Calculated properties

| formula | space group | case | theory | average distance from each atom to its closest neighbor [Å] | vertical distance between the film's topmost and bottommost nuclei [Å] | shortest nearest-neighbor distance [Å] |
|---|---|---|---|---|---|---|
| V₂W₇(101̄0) | P3̄m1 | 15.2 Å thick layer | r2SCAN | 2.624 | 13.76 | 2.451 |